hydroxylated α-cristobalite SiO2(101) (single silanols, 4.9 OH/nm²), C atom (in C8H17N2Ni; bonded to 3 H and C; 1.1 Å above the adsorbate-free surface's top heavy atom) of the adsorbed product of the step O-H* + Ni(iPr-amd)2 → O-Ni(iPr-amd)* + HiPr-amd (iPr-amd = N,N'-diisopropylacetamidinato), coverage 0.61 per nm² by r2SCAN ΔSCF on r2SCAN+rVV10 geometries (remark: its lab check passed, but had no case like this; the product may have lower forms) => C 1s core-level binding energy (CLBE, from the surface's pre-adsorption vacuum level, aligned to one measured peak) 289.88 eV
Al on Si's site near the interface of SiO2 on Si0.75Ge0.25(001) strained to Si, 1.3 Å into the amorphous SiO2 from interface 1, at a site bonded to 4 O by DFT-HSE06 (remark: one site in one model) => M_tot (spin) for charge state -1 0.00 μB, nearest-neighbor distance of the Al atom, to O, charge state -1 1.725 Å, atomic charge of Al in the intrinsic atomic orbital basis, charge state -1 1.38 e
lanthanum-doped Hf0.25Zr0.75O2, monoclinic P21/c polymorph, 12.5% cation-site substitution, 3.12% of O sites vacant as compensation, stress-free, one quasi-random Zr21Hf7La4O62 cell by DFT-r2SCAN (remark: not checked against measurements) => mean optical dielectric constant 4.68
bare Cu(110) surface, ordered monolayer of the phosphonic acid C18H39O3P (R-PO(OH)2 → RPO3H* + ½ H2, R = octadecyl), 3.19 molecules per nm², 2 per cell by BEEF-vdW on rev-vdW-DF2 geometries (remark: not checked against measurements; a thicker slab binds a little more weakly) => average reaction energy per adsorbate (uncoated surface and gas as reference, negative = favourable) -2.52 eV